monoclinic zirconium oxide, Nb incorporated on the Zr sublattice adjacent to a H interstitial defect, in its lowest form at each charge by HSE (remark: not checked against measurements) => acceptor ionization energy (-1/0) 4.24 eV, pressure coefficient of ε(0/-1) − EV 16 meV/GPa, d(EC − ET)/dp, 0/-1 level -19 meV/GPa
atomic N on OH-terminated amorphous Ta2O5 (4.7 OH nm⁻²), coverage 0.79 per nm² by r2SCAN+rVV10 (remark: one small patch, and a learned potential made the glass; the surface is metastable, as it has a lower form; a bond of the surface opens) => net Bader charge of the adsorbate -0.52 e, vacuum level shift upon adsorption 0.05 eV, modulus of the adsorbate's Hirshfeld-projected spin magnetic moment 0.49 Bohr magnetons
sapphire (aluminium oxide), Ca incorporated on the Al sublattice adjacent to Si incorporated on the Al sublattice, charge -1, spin 1/2, about C1 symmetry, nucleus: Al with 6 O at 1.83 to 2.02 Å, 3.43 Å from the atom with the most spin by HSE (remark: this charge is never the stable one; the isotropic part lacks core polarization) => aluminum-27 A-tensor principal value closest to zero 27.0 MHz, intermediate-magnitude principal component of A(²⁷Al) 27.1 MHz, ²⁷Al principal hyperfine constant Aii (largest in magnitude) 31.7 MHz
the reaction SiF4* → SiF3* + F* on Si-terminated HfSi(210) (axes b < c < a) by r2SCAN+rVV10//rev-vdW-DF2 (remark: not checked against measurements) => reaction energy relative to isolated adsorbed species, without coadsorbate interactions -0.84 eV
intermetallic Cu2Al3 (space group P-3m1), freestanding [0001]-oriented nanowire, 0.61 nm in diameter,, 10 atoms per repeat, as Al6Cu4 by PBEsol on rescaled r2SCAN geometries (remark: partly reconstructed from the ideal cut) => broadened density of states at the Fermi level (EF in the band gap) 0.0236 states/(eV atom)
rutile titania (space group P42/mnm), Pt incorporated on the Ti sublattice, net spin 1 μB at charge +1 and 0 μB at charge 0 by r²SCAN (remark: depends on the cell's size; such energies were too low in their lab check) => Eem for electron capture at q = +1 (vertical, if radiative) 1.41 eV
zinc(II) selenide, Cl incorporated on the Se sublattice adjacent to a H interstitial defect, charge 0, atom: Se with 4 Zn at 2.44 to 2.47 Å, 4.0 Å from the defect by HSE06 ΔSCF on r2SCAN geometries (remark: such values missed their lab check, which had only other elements) => Se 3d core-electron binding energy shift (ΔCEBE) relative to the pristine lattice 0.11 eV
gallium(III) nitride, Ca incorporated on the Ga sublattice adjacent to a vacant Ga site, net spin 1 μB at charge -1 and 2 μB at charge -2, in a metastable form at charge -2 by HISS (remark: one charge is never the lowest (negative U); the pair isn't bound at some charges; such barriers missed their lab check, and real ones can be far lower) => classical electron-capture energy barrier from the crossing of the configuration-coordinate curves, initial charge -1 0.09 eV, electron capture barrier from Marcus theory (initial charge state -1) 0.08 eV, Marcus barrier for hole capture in charge state -2 1.36 eV
unsupported (101) nanosheet comprising 8 cationic layers of orthorhombic Pca21-Hf0.5Zr0.5O2, polar axis c, Hf and Zr in alternate planes, with 1 HCl taken up on each face per 37 Å² cell by r2SCAN+rVV10 (remark: not checked against measurements; it may have no barrier to the lower form; only metastable) => layer-averaged bond length for cation layer 1 (layer 1 at the positive polar face) 2.128 angstrom, layer-averaged bond length for cation layer 2 (layer 1 at the positive polar face) 2.121 angstrom, layer-averaged bond length for cation layer 3 (layer 1 at the positive polar face) 2.132 angstrom, layer-averaged bond length for cation layer 4 (layer 1 at the positive polar face) 2.124 angstrom, layer-averaged bond length for cation layer 5 (layer 1 at the positive polar face) 2.126 angstrom, layer-averaged bond length for cation layer 6 (layer 1 at the positive polar face) 2.130 angstrom
organosilicate glass (SiCOH) with CH2 as a quarter of its bridges (modelled as Si32C16O48H32), reaction Si-C + CH3OH → Si-OCH3 + H-C of one molecule with one Si-C bond, at one 1.86 Å bond picked as typical, with the attacked Si bonded to 2 O and 2 C, and the leaving C to 2 H and 2 Si at angles of 108°, 110° and 118° to the bond by r2SCAN on r2SCAN+rVV10 geometries (remark: barely checked against measurements; the glass is a bond-switching model; probably about 0.2 eV too low, to judge by coupled cluster on molecules) => E(TS) − E(free molecule) − E(empty glass) 2.10 eV, Ea (from the molecule's lowest state next to the bond) 2.44 eV
perovskite SrTiO3 with 3 Sr replaced by Nd and 3 Ti by Al in a supercell of 8 formula units, one quasi-random cell, stress-free, space group P1, pseudocubic axes a ≤ b ≤ c, single domain at 0 K and fixed strain by DFT-LDA (remark: the same calculation in r2SCAN+rVV10 missed its lab check; the cell is polar, so this may be a frozen ferroelectric's response; omits the quantum motion that keeps real SrTiO3 non-polar) => b-axis large-signal dielectric constant κ for a ±1 MV/cm field swing 83.8, b-axis induced polarization at E = 1 MV/cm (stiffer bias polarity) 6.79 μC cm⁻², dielectric energy density at 1 MV/cm applied in the less easily polarised sense of the b axis 3.18 J/cm³, P_ind along b at 1 MV/cm (softer field polarity) 7.87 μC cm⁻², dielectric energy density at 1 MV/cm applied in the more easily polarised sense of the b axis 3.80 J/cm³
a-In-Ga-O (cation ratio In:Ga = 1:1), H atom (neighbours Ga at 1.63 Å (which has 4 O), In at 2.06 Å (5 O); nearest O at 2.52 and 2.55 Å) at an O vacancy holding two H (charge 0; as two H on metals; the missing O was bonded to 2 In and 1 Ga; nearest metals Ga at 1.7 Å, In at 2.2 Å, In at 2.2 Å, In at 3.6 Å and Ga at 3.7 Å) by r²SCAN (remark: such values missed their lab check, which had only other elements; a learned potential made the glass) => nuclear quadrupole coupling constant C_Q of ²H 0.069 MHz, electric-field-gradient (EFG) asymmetry η 0.08
α-gallia (space group R-3c), Cl incorporated on the O sublattice, charge +1 by r²SCAN => Cl displacement from the ideal lattice site 0.16 angstrom
non-crystalline In–Ga–Zn oxide with [In]:[Ga]:[Zn] = 1:3:6, Zn atom (bonded to 3 O; to 4 O without the defect; 2.68 Å from the defect) at an O vacancy holding one H (charge -1; as H on metal; the missing O was bonded to 1 Ga and 3 Zn; nearest metals Zn at 1.9 Å, Zn at 2.0 Å, Ga at 2.1 Å, Zn at 2.7 Å and Ga at 2.8 Å) by LAK on r2SCAN geometries (remark: such values missed their lab check; a learned potential made the glass; metals trap two of the electrons, and in HSE06 such forms are almost never as stable as charge +1) => nuclear quadrupole coupling constant C_Q of ⁶⁷Zn 52.8 MHz
baddeleyite-type hafnium dioxide, Ba incorporated on the Hf sublattice adjacent to W incorporated on the Hf sublattice, charge +1, spin 1/2, about C1 symmetry, nucleus: O with 1 O at 2.03 Å and 4 Hf at 2.15 to 2.79 Å, with the most spin by HSE (remark: a lower, rearranged state exists) => ¹⁷O HFC principal value Aii (lowest in magnitude) 8.95 MHz, ¹⁷O principal hyperfine coupling constant (middle by magnitude) 10.6 MHz, largest-magnitude principal value of the ¹⁷O hyperfine tensor -260 MHz, core-polarisation term of the isotropic ¹⁷O HFCC 77.7 MHz
ZrSiO4 (space group I41/amd), Re on Si's site, in the growth that favours it most, with chemical potentials relative to the elements of -0.71 eV for Re and -5.08 eV for Si by r2SCAN with HSE06 band edges (remark: an unsure finite-size correction; not checked against measurements) => ΔEf(q = -4) with the Fermi energy at the VBM 25.24 eV, ΔEf(q = -5) with the Fermi energy at the VBM 30.96 eV
reaction MoO2(acac)2* → MoO2(CH3C(O)CHC(CH2)O)(acac)* + H* on Mo(321) precovered with 5.4 CH3 per nm², 1.67 nm² cell, acac: acetylacetonate by rev-vdW-DF2 (remark: a stray imaginary mode, so a lower structure may lie near; the layer rearranges into a higher form than its reference, and a lower one may exist; the search may have missed a lower arrangement of the layer) => breaking C-H bond distance at the TS 1.54 angstrom, modulus of the imaginary harmonic frequency of the transition structure on a rigid slab 1038 cm^-1, net atomic Bader charges summed over the adsorbate in the transition state -3.55 e, ZPE correction to Ea,fwd -0.17 eV
aqueous oxidation of the Si-Sb bond of SiH2(OH)-SbH2 (a cluster model of antimony-doped silicon) by ClO⁻, 3 further explicit waters, etchant at 1 mol/L, a second alternative to the lowest path found, multistep oxidation by ωB97M-V/SMD//B3LYP-D4 (remark: this method missed its lab check; only the oxidant's O transfer was searched, and its Cl transfer may be much faster) => free energy of activation ΔG_act (25 °C, max. rise from reactants or any prior minimum) 37.1 kJ mol⁻¹
gaseous Re(C10H8N)(CO)3 (C10H8N has SMILES C1=C[N-]C(=C2C=CC=C2)C=C1), from the crystal with space group P21/c, 4 formula units per primitive cell by rev-vdW-DF2 => net dipole moment 5.28 D, lowest ω_harm 11 cm^-1, mean distance between bonded rhenium and carbon atoms 2.171 angstrom
SiGe (space group F-43m) doped with 7.3×10²⁰ cm⁻³ Mn occupying 3.12% of the Ge sublattice, ordered alloy, periodic array of neutral dopants, at the undoped r2SCAN lattice, no spin-orbit coupling by LAK on r2SCAN geometries (remark: not checked against measurements; its carriers are neither clearly free nor bound; the valence band edge is ill-defined) => dopant-induced shift ΔE of the lowest-lying sublevel of the majority-spin valence-band edge -0.380 eV, spectral weight carried by the lowest level split from the top of the valence band, for majority spin 50 %, ΔE_VBM (doped − undoped, 2nd-lowest sublevel, maj. spin) 0.652 eV, share of the valence-band-edge spectral weight in its second-lowest split component (majority spin) 47 %
fcc Al symmetric tilt Σ5 (310)/[001] GB with Ni solute, one solute atom per 1.01 nm² by RPBE (remark: only its sign in r2SCAN was checked against measurements; may depend on the cell's size) => Rice-Wang strengthening energy per solute atom (positive = strengthening, negative = embrittling), solute left at its as-cleaved site 0.64 eV
non-crystalline In–Ga–Zn oxide with [In]:[Ga]:[Zn] = 1:1:2, O atom (bonded to 2 In, 1 Ga and 1 Zn; 2.40 Å from the defect) at an O vacancy holding two H (charge +2; as one H on metal and a hydroxyl; the missing O was bonded to 1 In, 1 Ga and 2 Zn; nearest metals Zn at 2.0 Å, Zn at 2.0 Å, In at 2.2 Å, Ga at 2.4 Å and Zn at 3.4 Å) by r²SCAN (remark: not checked against measurements; a learned potential made the glass; without the cell's charged background, about 0.2 eV higher per unit of positive charge; with the core hole its sign may differ) => ΔEB(O 1s, initial state) with respect to the pristine-film O average 0.83 eV, ΔEB(O 1s, initial state) with respect to the same site in the defect-free cell 0.68 eV
cleavage of the Ge–Ge bond in the Ge cluster model Ge(GeH3)(OH)2-GeH3 by aqueous HF2⁻, 3 further explicit waters, etchant at 1 mol/L, associative path by LC-ωPBE-D3(BJ)/SMD//B3LYP-D4 (remark: this method missed its lab check; the change with temperature is unreliable; ωB97M-V's barriers for Ge and SiGe are far above those from measured etch rates) => log₁₀(k_TST/s⁻¹) per bond (80 °C, [etchant] = 1 M) -8.5
H_i in the interfacial region of HfO2 on Ge(001), 2.3 Å into the Ge from interface 2, the lower (001) face of Ge against HfO2, bonded to 2 Ge at charge +1, bonded to 1 Ge at charge -1 by HSE (remark: one site in one model; one charge is only metastable; its depth differs with its charge; this method missed its lab check; includes rebonding) => total mass-weighted displacement, 0/-1 20.8 amu^½ Å